DFT results

perovskite-type PbTiO3 in which zirconium replaces 2 of the titanium atoms in 8 formula units, one quasi-random cell, stress-free | r2SCAN+rVV10 (remark: not checked against measurements; functionals give different forms of the perovskite cell) | total energy minus the combined energy of 0.75 PbTiO3 and 0.25 PbZrO3, each in the perovskite structure 27.8 meV per formula unit